Calculated properties

compound, symmetry, method, lowest optical phonon frequency at Γ (imaginary shown as negative) [cm^-1]
CdZn4O5, I4/mmm, MACE-MPA-0 (machine-learned potential), 68.03